Computed values

1. (001) tetragonal Zr4AlGe7 surface (I-4m2): RPBE DFT-RPBE adsorption energy Ead of molecularly adsorbed H2O -0.27 eV